Computed values

According to PBE0@PBE, Ba2SrPbSn4O12 [I4/mmm] has a calculated bandgap energy of 3.55 eV.